We ran r2SCAN on ordered Ta0.5Nb0.5VNi in Amm2, no. 38 and found that its bulk modulus is 216 GPa.
We ran r2SCAN on a dilute Al solute in GaZr4N3 in P63/mmc and found that its heat of solution of Al is -0.59 eV, its heat of solution of Al at saturation is 0.03 eV and its change of volume by one atom of Al is 1.2 Å³.
We ran r2SCAN on Ir2Mn in Cmmm, no. 65 and found that its formation energy is -0.3 eV/atom.
We ran HSE06 on scheelite-type hafnium germanate and found that its electronic permittivity is 4.11, its lowest optical vibration at Γ is 145 cm⁻¹ and its highest vibration at Γ, with the longitudinal shift is 841 cm⁻¹.
We ran PBEsol on Co3Nb2Ge in P63/mmc, no. 194 and found that its bulk modulus is 243 GPa.
When Pd4Ni2As3 in Amm2, no. 38 is calculated with r2SCAN, the density is 9.82 g/cm³, the energy above competing phases is 32 meV/atom, the cohesive energy is 4.14 eV/atom and the states at Fermi level is 0.60 per eV per atom.
When cadmium tin diphosphide chalcopyrite is calculated with HSE06 with spin-orbit coupling where it matters, averaged at 300 K, over all directions, the mean hole mass in HSE06 is 0.44 mₑ.
When Be2PH in Pm, no. 6 is calculated with HSE06, the computed least direct gap is 3.08 eV, the density is 1.89 g/cm³ and the energy above competing phases is 11 meV/atom.
When Sc5AsTe5 in C2/m, no. 12 is calculated with r2SCAN, the net magnetic moment is 0.0 μB/atom.
We ran r2SCAN on InCu2S3 in Fdd2, no. 43 and found that its formation energy is -0.5 eV/atom.
When ULu6O12 in R-3, no. 148 is calculated with r²SCAN+rVV10, the elongation of the equilibrium shape is 1, the flatness of the equilibrium shape is 1.24, the share of the equilibrium shape on its main form of face is 47 %, the mean surface energy of the equilibrium shape is 1.377 J/m², the formation energy of a 5 nm particle is -3.696 eV per atom and the sphericity of the equilibrium shape is 0.88.
We ran PBEsol on Sn2CuCoZr2 in P-4m2, no. 115 and found that its volume is 19 Å³/atom.
When the (110) surface of B3 magnesium selenide is calculated with r²SCAN+rVV10, the semilocal electron affinity is 3.27 eV and the semilocal ionisation energy is 6.58 eV.
When the (100) surface of Zn7Mo in Fm-3m, no. 225 is calculated with r2SCAN, the work function is 4.3 eV.
When Zn2Ge3O8 in P4332, no. 212 is calculated with r2SCAN, the density is 5.71 g/cm³, the energy above competing phases is 5 meV/atom and the cohesive energy is 4.65 eV/atom. In the lab, it shows a density of 5.72 g/cm³ (ordered spinel, X-ray density).
When the (110) surface of Al2CuV in P4/mmm, no. 123 is calculated with r²SCAN+rVV10, the surface energy is 2.2 J/m2.